Computed values

Crystal, Symmetry, Case, Functional, Result, observed
Rb2MnF5, P4/mmm, transition: Néel, PBE force theorem, θCW (magnetic force theorem) -339 K, Curie-Weiss temperature = -400 K (magnetic susceptibility)
CsAgMnO3, P21/m, -, r2SCAN+U, magnetization M 0.00 μB per atom, -
BaLaCuFeO5, Pmmm, -, r2SCAN+U, theoretical density 6.59 g/cm³; energy relative to competing phases 34 meV atom⁻¹, -
CsZnAs, P63/mmc, -, r2SCAN+rVV10, "Debye sound velocity 2.39 km s⁻¹; maximum speed of sound in any direction 4.23 km s⁻¹; lowest elastic wave velocity along any direction 1.80 km s⁻¹; acoustic impedance Z (polycrystal) 18.5 MRayl; Cahill–Watson–Pohl κL,min at T = 300 K 0.45 W/mK", -
BaZn(CO3)2, R-3m, -, r2SCAN, enthalpy of formation -1.98 eV/atom, -
triclinic LiVO(PO4), -, -, r2SCAN+U, theoretical smallest valence-to-conduction band separation at the same k-point 1.63 eV, -
HfPtBe, P63/mmc, -, r2SCAN, enthalpy of formation -0.82 eV/atom, -
Hf2CoOs, Fm-3m, -, r2SCAN, theoretical density 15.12 g/cm³; energy relative to competing phases -12 meV atom⁻¹; cohesion energy 7.00 eV/atom; density of states at the Fermi energy 0.31 per eV per atom, -